DFT results

SiH$_2$I$_2$* → SiH$_2$I* + I* on the Si-terminated (10$\bar{1}$1) surface of hexagonal MoSi$_2$ was studied in rev-vdW-DF2 (remark: not checked against measurements; the surface itself rearranges), where its reaction energy (each species adsorbed separately) equals -1.32 eV.

Within CCSD(T)//PBE0-D3(BJ), the gas-phase reaction Hf(NMe2)(OH)3 → Hf(NMe2)(OH)2 + OH (remark: not checked against measurements) is found to have a bond dissociation enthalpy at 298 K of 541.3 kJ/mol.

an isolated pair of neutral Cu and Zr atoms (lowest electronic state found, relative to the separate atoms) was studied in scalar-relativistic PBE0 (remark: not checked against measurements), where its interaction energy (1.2 Å apart) equals 44.48 eV, its interaction energy (1.3 Å apart) equals 27.71 eV, its interaction energy (1.4 Å apart) equals 17.17 eV, its interaction energy (1.5 Å apart) equals 10.53 eV, its interaction energy (1.6 Å apart) equals 6.314 eV and its interaction energy (1.8 Å apart) equals 1.797 eV.

Within rev-vdW-DF2//r2SCAN+rVV10, the reaction Hf* + F* + HCl(g) → HfCl* + HF(g) at a top Hf atom (originally bonded to 5 F and 1 O) on amorphous HfO2 with 6.7 F per nm² (1.19 nm² cell) (remark: not checked against measurements; one patch of a glass that a learned potential made; the surface is metastable, as it has a lower form) is found to have a reaction energy of the ligand's uptake of 0.25 eV.